{"formula": "CsCmNb2O7", "sg": "Pmc21", "xc": "HSE06", "theoretical energy band gap [eV]": 3.7}
{"formula": "Sr₂NbMoO₆", "sg": "Fm3̄m", "xc": "HSE06", "theoretical energy band gap [eV]": 0.9}